harmonic transition-state theory on rev-vdW-DF2 predicts that the reaction SiH3Cl* → SiH2Cl* + H* on Ni-terminated δ-Ni2Si(100) (axes b < a < c) precovered with 5.7 Cl per nm² (A = 1.05 nm²) (remark: this method missed its lab check on clean surfaces' barriers; the barrier may be too high, as the path starts above the reactants' lowest state) has a log10 of the backward rate constant in site⁻¹ s⁻¹ at 300 °C and unit coverages of 7.7 and a common logarithm of the reaction probability per surface collision from the gas phase at 300 °C, layer blocking not included of 0.0.

harmonic transition-state theory on rev-vdW-DF2 gives the reaction Hf(NH3)CpCl* → Hf(NH3)(Cp)* + Cl* on Hf/N-terminated HfN(100) (remark: this method missed its lab check on barriers; a lower minimum than the products' lies just after the saddle) a log10 of the backward rate constant in site⁻¹ s⁻¹ at 300 °C and unit coverages of 10.2.

harmonic transition-state theory on rev-vdW-DF2 predicts that CC(O)O* dissociation into CO2* and C* on Ru(10-15) with 14.8 preadsorbed O atoms per nm² (A = 1.35 nm²) (remark: this method missed its lab check on clean surfaces' barriers; the surface itself rearranges; the layer rearranges into a higher form than its reference, and a lower one may exist; the search may have missed a lower arrangement of the layer) has a log10 of the backward rate constant in site⁻¹ s⁻¹ at 300 °C and unit coverages of -6.6.

harmonic transition-state theory on r2SCAN+rVV10//rev-vdW-DF2 predicts that the reaction Rh(EtCp)(chd)* + O* → Rh(cyclo[CH2CHCHCHCHCH])(EtCp)* + OH* on Rh(111) (chd: 1,3-cyclohexadiene) (remark: the same calculation in rev-vdW-DF2 missed its lab check on barriers; an adsorbate's ring lies on the surface, and has nearly left its metal; the slab's lower magnetic state isn't used) has a log10 of the backward rate constant in site⁻¹ s⁻¹ at 300 °C and unit coverages of -16.8.

harmonic transition-state theory on RPBE//rev-vdW-DF2 predicts that Al(CH3)3Cl(ads) → Al(CH3)3(ads) + Cl(ads) on the W(110) surface (remark: only an estimate, as no saddle converged; further bonds break past the saddle) has a log10 of the backward rate constant in site⁻¹ s⁻¹ at 300 °C and unit coverages of 11.7.

harmonic transition-state theory on RPBE//rev-vdW-DF2 predicts that cleavage of SiH2Cl2* into SiH2Cl* + Cl* on a CoSi2(111) slab terminated by Si and pre-covered by 0.7 iPr-dad per nm² (1.49 nm² cell, iPr-dad: 1,4-diisopropyl-1,4-diazabutadiene) has a log10 of the backward rate constant in site⁻¹ s⁻¹ at 300 °C and unit coverages of 0.2 and a common logarithm of the reaction probability per surface collision from the gas phase at 300 °C, layer blocking not included of -12.6.

harmonic transition-state theory on RPBE//rev-vdW-DF2 predicts that the bond-breaking step N2H4* → NH2NH* + H* on fluorine-precovered iridium (211), 12.8 F nm⁻² (A = 1.09 nm²) has a log10 of the backward rate constant in site⁻¹ s⁻¹ at 300 °C and unit coverages of 3.9.

harmonic transition-state theory on r2SCAN+rVV10//rev-vdW-DF2 predicts that the reaction of adsorbed Si2H6 with adsorbed I to form adsorbed SiH3SiH2 and HI on the Si-terminated (210) surface of TiSi (lattice constants b < c < a) (remark: the same calculation in rev-vdW-DF2 missed its lab check on barriers; only an estimate, as no saddle converged) has a log10 of the backward rate constant in site⁻¹ s⁻¹ at 300 °C and unit coverages of 8.9.

harmonic transition-state theory on r2SCAN+rVV10//rev-vdW-DF2 predicts that SiI3N(CH3)2* → SiI2N(CH3)2* + I* on the Sc/Si-terminated ScSi(010) surface (lattice constants c < a < b) (remark: the same calculation in rev-vdW-DF2 missed its lab check on barriers; it probably has a faster way to split; no saddle, as the path falls straight to the products; a reactant or product has no intact minimum) has a log10 of the backward rate constant in site⁻¹ s⁻¹ at 300 °C and unit coverages of -19.8.

harmonic transition-state theory on r2SCAN+rVV10//rev-vdW-DF2 predicts that CH2C(CH)N* → CH2CN* + CH* on the Al/Cu-terminated η2-CuAl(001) surface, indexed with b < c < a (remark: the same calculation in rev-vdW-DF2 missed its lab check on barriers) has a log10 of the backward rate constant in site⁻¹ s⁻¹ at 300 °C and unit coverages of -1.9.

harmonic transition-state theory on RPBE//rev-vdW-DF2 predicts that the reaction H2O2* → 2 OH* on Mo(110) precovered with 1.7 PhEt per nm² (1.75 nm² cell, PhEt: ethylbenzene) (remark: the search may have missed a lower arrangement of the layer; no saddle, as the path falls straight to the products; may be too fast, as any rise to the separated fragments isn't counted; a reactant or product has no intact minimum) has a log10 of the backward rate constant in site⁻¹ s⁻¹ at 300 °C and unit coverages of -27.4.

harmonic transition-state theory on RPBE//rev-vdW-DF2 gives the reaction C6H6* → cyclo[CCHCHCHCHCH]* + H* on Ru/Si-terminated CsCl-type RuSi(110) precovered with 14.4 Si per nm² (0.97 nm² cell) (remark: the surface itself rearranges) a log10 of the backward rate constant in site⁻¹ s⁻¹ at 300 °C and unit coverages of -0.6.